First-principles data

Crystal & Case & Theory & Remark & ¹⁷O NMR quadrupolar coupling parameter C_Q [MHz] \\
\hline
melt-quenched amorphous InGaZnO$_4$ (quench rate 270 K/ps) & O atom (bonded to 1 In, 1 Ga and 2 Zn; 3.21 Å from the defect) at interstitial H (charge -1; as H on metal; nearest metals Ga at 1.5 Å, Zn at 2.5 Å, In at 2.6 Å, Zn at 2.9 Å and In at 3.3 Å) & HSE06 on r²SCAN geometries & such values missed their lab check; a learned potential made the glass; usually not the lowest form at this charge; the sign means little, as η is near 1 & -3.38 \\